DFT results

| Formula | Symmetry | Functional | Cell volume per atom [Å3/atom] |
|---|---|---|---|
| ScLaCaO4 | C2/m | DFT-PBE | 14.4 |
| RhP2 (rhodium diphosphide) | Pa-3 | DFT-PBE | 15.4 |
| Cu4BaKO4 | I-4m2 | DFT-PBEsol | 16.0 |
| BaKSb | P63/mmc | DFT (r2SCAN) | 39.4 |
| HgSrF3 | I4/mmm | DFT (r2SCAN) | 18.3 |
| NaSnTeI | P4/nmm | r2SCAN+rVV10 | 32.5 |
| EuWO4Cl | P-1 | DFT (r2SCAN) | 18.4 |
| ThPrSbS | P63mc | r2SCAN+rVV10 | 28.2 |